First-principles data

crystal, symmetry, theory, remark, E_f [eV atom⁻¹]
orthorhombic ZnAgSc2, No. 63, LAK, doubtful: it includes the strain energy of another functional's geometry, -0.24
monoclinic Pd2Co3Fe2, No. 12, GGA-PBEsol, -, 0.07
monoclinic WHf2S2Se4, No. 8, r²SCAN-L, doubtful: it includes the strain energy of another functional's geometry, -1.11
trigonal AcLi2NaP2, No. 164, r²SCAN, -, -1.08
tetragonal CuMn4Ti5, No. 123, r²SCAN, -, -0.09
rhombohedral B2AsN, No. 160, r²SCAN+SOC, -, 0.02
trigonal Al2MoNb3B2, No. 156, r²SCAN, -, -0.44
hexagonal PbIrZr, No. 189, HSE, -, -0.56
cubic SnAu4Sr, No. 216, BEEF-vdW, -, -0.40
Pb7S5Se2, C2/m, r²SCAN, -, -0.68
cubic ZnNi4Sc, No. 216, OFR2, -, -0.41
rhombohedral Mo2Sb3, No. 167, MACE-MPA-0 (machine-learned potential), -, 0.14
trigonal TiNb2Pb3O9, No. 164, GGA-PBEsol, -, -2.17
PdTeI2, P21/m, LDA, -, -0.59
tetragonal Bi2CdSn2, No. 139, LDA, -, 0.19
orthorhombic Sc2AsSe, No. 59, TPSS, doubtful: it includes the strain energy of another functional's geometry, -1.64
NaAlAs, C2/m, r²SCAN, -, -0.55
orthorhombic PdPtSi, No. 62, LAK, doubtful: it includes the strain energy of another functional's geometry, -0.69
chlorothiazide (C7H6ClN3O4S2), No. 1, r²SCAN+D3(BJ), -, -0.36
monoclinic BiLi2LaS4, No. 10, GGA-PBEsol, -, -1.32
cubic Ir6Ti2B, No. 225, GGA-PBEsol, -, -0.70
orthorhombic CdAlPt4Ca4, No. 47, AM05, doubtful: it includes the strain energy of another functional's geometry, -0.81
Zr5Tl, Cmmm, r²SCAN-L, doubtful: it includes the strain energy of another functional's geometry, -0.04
In4Al3P5As2, R3m, SCAN+rVV10, doubtful: it includes the strain energy of another functional's geometry, -0.44